First-principles data

- IrMn3RhSe8 (Cm): MACE-MPA-0 (machine-learned potential) (remark: not the ground state) formation energy from the elements -0.39 eV atom⁻¹
- LiNbO3-type lithium tantalate, point defect Ni_{Li}, 1-in-8 replacement: PBEsol cell spin magnetic moment 1 Bohr magnetons, maximum spin magnetic moment on a single atom 1.010 Bohr magnetons
- AuGa2Zr (P4/mmm), point defect Zr_{Au}[0], pure-element reservoirs, 32-atom supercell: MS0 (remark: doubtful: it includes the strain energy of another functional's geometry) formation energy E_f 0.57 eV
- Pt3Te8V (P-3m1), point defect Ta_{Pt} (site 2 of 2), 1-in-9 replacement: rVV10 density of electronic states g(E) within roughly 0.4 eV on either side of the Fermi level 0.592 states/eV per atom, near-EF spin polarization 38.43 %, cell spin magnetic moment 5.743 Bohr magnetons, maximum spin magnetic moment on a single atom 1.874 Bohr magnetons
- C5Ta4Zr (I4/mmm), (110) face, 9.0-Å-thick slab: HSE06 theoretical band gap Eg 0.00 eV
- Al2As7Ga2In3 (I-4m2), point defect v_{Al}[0], pure-element reservoirs, 28-atom supercell: PET-OMAD-S (machine-learned potential) formation energy E_f 3.47 eV
- Hf3Rh2Zr (P4mm), point defect W_{Zr}, 1-in-4 replacement: r²SCAN+SOC density of electronic states g(E) within roughly 0.4 eV on either side of the Fermi level 0.658 states/eV per atom
- Ir4Ru (I4/m), (100) face, 6.0-Å-thick slab: HSE06 theoretical band gap Eg 0.00 eV
- IrNi5 (Cm), (010) face, 5.1-Å-thick slab: PBEsol specific surface energy 2.82 J m⁻²
- Ca2IrPdZn (Imm2), (100) face, 8.3-Å-thick slab: HSE06 work function φ 3.08 eV
- silver aluminium telluride (Pmn21), (110) face, 7.9-Å-thick slab: r²SCAN+SOC CBM depth below vacuum 3.89 eV
- Ca2IrRh3 (R-3m): PBEsol V/N 17.4 Å3/atom
- AtBrGe (P3m1), point defect Te_{At}, 1-in-9 replacement: r²SCAN+rVV10 cell length a 4.138 Å, lattice constant c 6.649 Å, average distance from the dopant site to its 3 nearest neighbors 2.755 Å, change in cell volume per atom -2.220 %
- Cu4Ni5 (I4/mmm): PBEsol lowest zone-center optical phonon frequency (negative if imaginary) 166.5 cm⁻¹
- Ga3Mg4Pt2, film, in (100) orientation,, ≈14-Å-thick layer with the outermost Mg substituted by Li, indices in the ordered crystal's lattice basis: HSE06 density of electronic states g(E) within roughly 0.2 eV on either side of the Fermi level 0.333 states/eV per atom
- scheelite lutetium niobate (I41/a), (001) face, 10.7-Å-thick slab: r²SCAN theoretical band gap Eg 4.05 eV
- Ag3AlCu2 (P3m1): WC density of electronic states g(E) within roughly 0.4 eV on either side of the Fermi level 0.282 states/eV per atom
- potassium hexafluoroarsenate (C2/m), (001) face, 12.6-Å-thick slab: PBEsol specific surface energy 0.04 J m⁻²
- Co3FeSi4Y2 (P-4m2), point defect v_{Si}[0] (next to 2 Co, 2 Fe and 1 Si), supercell of 40 atoms: r²SCAN (remark: doubtful) density of electronic states g(E) within roughly 0.4 eV on either side of the Fermi level 0.557 states/eV per atom, near-EF spin polarization 2.52 %, cell spin magnetic moment 5.154 Bohr magnetons, maximum spin magnetic moment on a single atom 2.736 Bohr magnetons
- Al2HfTi2 (P4/mbm), (100) face, 11.1-Å-thick slab: HSE06 work function φ 3.94 eV
- Zr2CoGe (P21/m): PET-OMat-S (machine-learned potential) formation energy from the elements -0.62 eV atom⁻¹
- TaNbMo5P7 (P3m1), Cl substituting for P (site 2 of 7), 1 in 21: r²SCAN density of electronic states g(E) within roughly 0.4 eV on either side of the Fermi level 0.442 states/eV per atom
- KVS2O8 (R-3), neutral S vacancy, 36-atom cell: PBEsol cell spin magnetic moment 0.000 Bohr magnetons, maximum spin magnetic moment on a single atom 1.193 Bohr magnetons
- Ba2HIO (C2/m), (100) face, 18.2-Å-thick slab: LDA (remark: doubtful: it includes the strain energy of another functional's geometry) specific surface energy 0.39 J m⁻²
- Cu4Ga2ScZr (P-6m2), (11-20) face, 6.2-Å-thick slab: r²SCAN specific surface energy 1.75 J m⁻²
- BiBrO2Sr (P21/m), (010) face, 4.2-Å-thick slab: MACE-MPA-0 (machine-learned potential) specific surface energy 0.42 J m⁻²
- tetraberyllium boride (P4/nmm), (100) face, 5.0-Å-thick slab: r²SCAN+D3(BJ) specific surface energy 2.56 J m⁻²
- AsSbSnZn (Cc), point defect Ga_{Zn}, 1-in-8 replacement: r²SCAN cell length a 8.648 Å, unit-cell edge length b 8.661 Å, lattice constant c 7.490 Å, average distance from the dopant site to its 4 nearest neighbors 2.588 Å, change in cell volume per atom 1.088 %
- NiAlPb (F-43m): r²SCAN density of electronic states g(E) within roughly 0.4 eV on either side of the Fermi level 0.352 states/eV per atom
- Ca2Au3InAl4 (P-4m2): OFR2 density of electronic states g(E) within roughly 0.4 eV on either side of the Fermi level 0.399 states/eV per atom
- Au6Pd (P4/mmm), point defect Hg_{Au} (10-fold site), 1-in-24 replacement: r²SCAN ΔE_sub -0.18 eV
- Al3CuPd4 (P4/mmm), (110) face, 6.4-Å-thick slab: PBEsol work function φ 4.84 eV